Calculated properties

According to r²SCAN, hcp Ru (11-22)[1-100] symmetric tilt grain boundary containing Mo (on a Ru site at a distance of 2.3 Å from the grain boundary plane, 1 solute atom per 0.95 nm² of boundary) (remark: this method missed its lab check) has a segregation energy from a substitutional site in bulk Ru (negative if bound) of -0.08 eV.